DFT results

* AlGeTe [No. 166], scheme: MBD-FI, parts: layers: the tool for HSE06 with many-body dispersion HSE06 exfoliation energy without dispersion correction -1.2 meV/Å²